Calculated properties

PBE predicts that a freestanding sheet of Cl1 Ge2 N1 has an ionization energy of 4.7 eV.
PBE predicts that a freestanding sheet of Se1 Te1 V1 (+1% biaxial strain in its plane) has an ionization energy of 5.3 eV.
r²SCAN gives a freestanding sheet of Al2 S1 Se1 (on the lattice of Ga2SeS) an ionization energy of 6.1 eV.
r2SCAN+rVV10 predicts that a freestanding sheet of O8 Sn3 V2 (+3.6% biaxial strain in its plane) has an ionization energy of 5.9 eV.
PBE+D3 gives a freestanding sheet of As (-1% biaxial strain in its plane) an ionization energy of 3.9 eV.
LDA gives a freestanding sheet of Br2 Hf1 N2 Zr1 an ionization energy of 6.4 eV.
r2SCAN+SOC gives a freestanding sheet of Te3 Th1 an ionization energy of 5.6 eV.
HSE03 predicts that a freestanding sheet of Mo1 Se2 (+2.4% uniaxial strain in its plane, at right angles to a shortest lattice vector) has an ionization energy of 5.6 eV.
LAK predicts that a sheet of Zr2TiS3Se3 has an ionization energy of 6.2 eV.
r²SCAN predicts that a freestanding sheet of In1 S1 (on the lattice of InSe) has an ionization energy of 5.9 eV.
PBE gives a freestanding sheet of Bi2 Se1 Te2 (remark: doubtful) an ionization energy of 5.9 eV.
PBE gives a freestanding sheet of Cd1 O1 (on the lattice of SnO) an ionization energy of 5.3 eV.
HSE06 predicts that a freestanding sheet of As2 Te3 (-1.5% uniaxial strain along a shortest lattice vector) has an ionization energy of 4.9 eV.
PBE+SOC predicts that a freestanding sheet of Ga2 S1 Se1 has an ionization energy of 6.0 eV.
PBEsol predicts that a sheet of Mo3SSe3Te2 (remark: doubtful) has an ionization energy of 5.3 eV.
HSE06 gives a sheet of SnAs2Se2Te2 (remark: doubtful) an ionization energy of 4.9 eV.
LDA predicts that a freestanding sheet of Bi1 Sb3 Te6 has an ionization energy of 5.2 eV.
PBE predicts that a sheet of Sn2SiGeSe8 (+2.4% biaxial strain in its plane) has an ionization energy of 6.0 eV.
LAK predicts that a freestanding sheet of S1 Se1 W1 (+1.6% biaxial strain in its plane) (remark: doubtful) has an ionization energy of 5.1 eV.
PBE predicts that a freestanding sheet of Cl2 Sn1 (on the lattice of PbCl2) has an ionization energy of 6.8 eV.
HSE06@PBE predicts that a freestanding sheet of Ge2 S1 Se1 (-2.4% biaxial strain in its plane) has an ionization energy of 4.5 eV.
PBEsol predicts that a freestanding sheet of Se2 Zr1 (+1.5% uniaxial strain in its plane, at right angles to a shortest lattice vector) has an ionization energy of 5.5 eV.
LDA predicts that a freestanding sheet of Pb1 S1 Se1 Sn1 (+0.75% biaxial strain in its plane) (remark: doubtful) has an ionization energy of 4.0 eV.
HSE06@PBE gives a freestanding sheet of Pt1 S2 Se2 Zr1 (+1.5% biaxial strain in its plane) (remark: doubtful) an ionization energy of 6.0 eV.